Calculated properties

Q: What does HSE06 give for Tc on Hf's site in monoclinic HfO2 [P21/c] (net spin 3 μB at charge 0 and 2 μB at charge -1) (remark: such barriers missed their lab check, and real ones can be far lower)?
A: The Marcus activation energy for electron capture by the defect in charge state 0 is 0.27 eV.

Q: What does HISS give for a Fe interstitial defect (Feᵢ) in alpha-quartz SiO₂ (spin state with total moment 3 μB for defect charge -1 and 2 μB for defect charge -2, metastable form of the defect at charge -2) (remark: one vibration describes it poorly; from an extrapolated curve; such barriers missed their lab check, and real ones can be far lower)?
A: The Marcus activation energy for electron capture by the defect in charge state -1 is 0.23 eV.

Task: estimate the HSE06 result for N replacing O (N_{O}) in monoclinic Ga1 In1 O4 Zn1 [P2/m, monoclinic] (cation-ordered structure, O site coordinated by 2 Ga + 2 Zn, average distance 2.03 Å, total magnetic moment 2 μB for q = +1 and 1 μB for q = 0, metastable configuration for q = +1) (remark: one charge is never the lowest (negative U); from an extrapolated curve; such barriers missed their lab check, and real ones can be far lower).
Answer: Marcus activation energy for electron capture by the defect in charge state +1 1.28 eV, classical hole-capture energy barrier from the crossing of the configuration-coordinate curves, initial charge 0 0.05 eV and Marcus barrier for hole capture in charge state 0 0.06 eV

Q: What does HISS give for a Hf interstitial defect (Hfᵢ) in Si (spin state with total moment 2 μB for defect charge +2 and 3 μB for defect charge +1) (remark: the spin is unsure; such barriers missed their lab check, and real ones can be far lower)?
A: The Marcus activation energy for electron capture by the defect in charge state +2 is 1.87 eV and the Marcus barrier for hole capture in charge state +1 is 0.60 eV.

Task: estimate the HISS result for Mo replacing In (Mo_{In}) in cubic In₂O₃ (In site surrounded by 6 O atoms averaging 2.19 Å away, m_tot(q = +2) = 1 μB, m_tot(q = +1) = 2 μB, q = +2 not in its ground-state configuration) (remark: such barriers missed their lab check, and real ones can be far lower).
Answer: Marcus activation energy for electron capture by the defect in charge state +2 0.00 eV

Q: What does HSE06 give for an Ag interstitial defect (Agᵢ) in β-Si₃N₄ (spin state with total moment 0 μB for defect charge -1 and 1 μB for defect charge -2) (remark: one charge is never the lowest (negative U); from an extrapolated curve; such barriers missed their lab check, and real ones can be far lower)?
A: The Marcus activation energy for electron capture by the defect in charge state -1 is 0.30 eV and the Marcus barrier for hole capture in charge state -2 is 1.51 eV.

Q: What does HISS give for Pd replacing Si (Pd_{Si}) in 4H-SiC [P6₃mc, hexagonal] (h configuration on the Si sublattice, M(q = -1) = 3 μ_B, M(q = -2) = 2 μ_B) (remark: such barriers missed their lab check, and real ones can be far lower)?
A: The Marcus activation energy for electron capture by the defect in charge state -1 is 0.26 eV.

Q: What does HSE06 give for a missing Ga atom (v_{Ga}) in beta-Ga₂O₃ (Ga site surrounded by 4 O atoms averaging 1.84 Å away, m_tot(q = 0) = 1 μB, m_tot(q = -1) = 2 μB, q = 0 not in its ground-state configuration) (remark: one charge is never the lowest (negative U); may be a broken-symmetry spin state; the carrier changes its orbital on the way; the host also self-traps holes; such barriers missed their lab check, and real ones can be far lower)?
A: The Marcus barrier for hole capture in charge state -1 is 0.00 eV.

Q: What does HISS give for a Rh interstitial defect (Rhᵢ) in Ga1 N1 (spin state with total moment 0 μB for defect charge +3 and 1 μB for defect charge +2) (remark: such barriers missed their lab check, and real ones can be far lower)?
A: The Marcus activation energy for electron capture by the defect in charge state +3 is 1.09 eV, the classical hole-capture energy barrier from the crossing of the configuration-coordinate curves, initial charge +2 is 0.03 eV and the Marcus barrier for hole capture in charge state +2 is 0.02 eV.

Q: What does HSE06 give for Pt replacing Hf (Pt_{Hf}) in monoclinic ordered Hf₀.₅Zr₀.₅O₂ [Pc, monoclinic] (spin state with total moment 1 μB for defect charge -3 and 0 μB for defect charge -4) (remark: it has rearranged away from the named sites; one charge is never the lowest (negative U); one vibration describes it poorly; the host also self-traps holes; such barriers missed their lab check, and real ones can be far lower)?
A: The Marcus barrier for hole capture in charge state -4 is 0.83 eV.

Q: What does r2SCAN give for interstitial Ru in α-Al2O3 [R-3c] (net spin 1 μB at charge +1 and 2 μB at charge 0) (remark: the spin is unsure; such barriers missed their lab check, and real ones can be far lower)?
A: The Marcus activation energy for electron capture by the defect in charge state +1 is 0.01 eV and the Marcus barrier for hole capture in charge state 0 is 2.26 eV.